According to HSE12s, Hf3Pd3Zn2 in #193 has a density of states within about 0.4 eV of the Fermi level of 0.535 states/eV per atom. According to PBEsol+DMFT, cobalt incorporated on the iron sublattice in AlBi2FeO6 in #148 (1 in 4) (remark: not the ground state) has a largest lasting moment of a d shell in the paramagnet of 4.718 μB and a largest instantaneous moment of a d shell of 4.744 μB. At the HSE06 level, Li3Lu3S5Se in #8 shows a volume of 19.9 Å³/atom. According to r2SCAN+SOC, Ag5Cu4 (010) in #42 (17.6 Å film) has a work function of 4.28 eV. According to HSE06, ordered BaSe0.5Te0.5 (010) in #59 (16.9 Å film) has a calculated band gap of 2.38 eV. At the r2SCAN level, a (11-20) film of HgZn2S3 (about 8 Å thick (on the ordered crystal's own axes), with Se for the outermost S) shows an electron affinity of 4.05 eV. According to HSE06, a neutral vacancy on the titanium sublattice (8-fold site) in BiTi3 in #5 (32-atom cell, Ti-rich) (remark: doubtful: it includes the strain energy of another functional's geometry) has a formation energy of 1.21 eV. At the PBEsol level, ClK2ORb in #127 shows an electron effective mass of 0.38 m_e.